formula, symmetry, system, theory, remark, result
trigonal Sn3S5Se, "P3m1, no. 156", -1.5% biaxial strain in the (0001) plane, r2SCAN+D3(BJ), -, hole mass (harmonic mean over directions) 0.526 m_e
tetragonal LaMnAu2, "P4/mmm, no. 123", +1% biaxial strain in the (001) plane, PET-OMat-S (machine-learned potential), -, "energy relative to the unstrained cell 0.953 meV/atom; mean in-plane stress, positive in tension 0.709 GPa"
trigonal HfW2CN2, "P3m1, no. 156", at 9 GPa, DFT (r2SCAN), -, change in volume -2.584 %
rock-salt strontium sulphide, -, -, PBEsol+D3(BJ), -, hole mass (harmonic mean over directions) 0.486 m_e
thiospinel CoNi2S4, -, +2% biaxial strain in the (100) plane, DFT (PBE), -, density 4.776 g/cm³; mean distance to the nearest neighbour 2.196 Å; shortest distance from Co to its first shell of neighbours 2.150 Å; longest distance from Co to its first shell of neighbours 2.162 Å; strain normal to the (100) plane -1.868 %
TiSnS4, -, "sheet, +1% biaxial strain in its plane", DFT (PBE), -, "energy relative to the unstrained cell 1.536 meV/atom; mean in-plane stress, positive in tension 0.778 N/m"
orthorhombic RuCuAl2, "Cmmm, no. 65", -1% biaxial strain in the (100) plane, optB88-vdW, -, density of states within about 0.4 eV of the Fermi level 0.297 states/eV per atom
monoclinic MoVSn2Se8, "P2/m, no. 10", at 4 GPa, rev-vdW-DF2, -, volume 21.5 Å³ per atom
tetragonal scandium niobate, "P-4m2, no. 115", at 10 GPa, DFT (PBE), -, volume 10.2 Å³ per atom
delafossite YCuO2, "R-3m, no. 166", "+1% uniaxial strain along [0001], other dimensions held", DFT (PBEsol), -, "energy relative to the unstrained cell 1.222 meV/atom; uniaxial stress, positive in tension 2.831 GPa"
cubic EuPb3, "Pm-3m, no. 221", -, DFT (PBEsol), not the ground state, magnetic moment 1.73 μB per atom
Fe13Co3, P4/mmm, -, DFT (PBE), -, density of states within about 0.4 eV of the Fermi level 0.709 states/eV per atom; spin polarisation near the Fermi level 0.83 %; largest spin moment on one atom 2.531 μB
hexagonal K3Cl2Br, "P-6m2, no. 187", on the lattice of Rb3Cl2Br, GW (G0W0 from LDA), -, calculated smallest direct gap 6.699 eV
trigonal CaAl2Si2, "P-3m1, no. 164", +3% biaxial strain in the (0001) plane, DFT (PBEsol), without LO-TO splitting, highest zone-center phonon 356 cm⁻¹
PbSi4C4Sn, P3m1, on the lattice of GeSi4C4Sn, DFT (PBE), -, mean distance to the nearest neighbour 1.945 Å; mean distance from the Pb site to its 4 nearest neighbours 2.669 Å
ZnN4H8Br2, C2/m, -1% biaxial strain in the (001) plane, DFT (r2SCAN), -, lattice constant a 9.216 Å; lattice constant b 8.175 Å; lattice constant c 4.193 Å; density 3.150 g/cm³; mean distance to the nearest neighbour 1.300 Å; shortest distance from Br to its first shell of neighbours 2.529 Å